r2SCAN gives Hf16Zr8Ge7RuO64 (P-42m) a density of 8.29 g/cm3, a signed distance to the hull of all other phases (positive above) of 31 meV/atom and an E_coh of 7.03 eV per atom.
r2SCAN gives AlNa3O3 (C2/m) a density of 2.65 g/cm3, a signed distance to the hull of all other phases (positive above) of 32 meV/atom and an E_coh of 4.40 eV per atom.